We ran rev-vdW-DF2 on adsorbed Ru cluster of size n = 6 on an isolated MoS2 monolayer with a 1/16 fraction of S vacancies in its top S plane (lowest form found, unreacted with the surface) (remark: the same calculation in r2SCAN+rVV10 missed its lab check; each separated part has a vacancy of its own; rests on an intact structure that is metastable against reacting with the surface) and found that its energy cost of dividing into two surface-bound clusters with 4 and 2 atoms is 1.26 eV. We ran HSE06+D3(BJ)//r2SCAN+rVV10 on a 6-atom Ru cluster on monolayer MoSe2 (lowest form found, unreacted with the surface) (remark: the same calculation in r2SCAN+rVV10 missed its lab check; rests on an intact structure that is metastable against reacting with the surface; its magnetic state differs between methods) and found that its energy cost of dividing into two surface-bound clusters with 4 and 2 atoms is 3.27 eV. We ran HSE06+D3(BJ)//r2SCAN+rVV10 on a 6-atom W cluster on monolayer WS2 (lowest form found, unreacted with the surface) (remark: the same calculation in r2SCAN+rVV10 missed its lab check; rests on an intact structure that is metastable against reacting with the surface) and found that its energy cost of dividing into two surface-bound clusters with 4 and 2 atoms is 6.34 eV.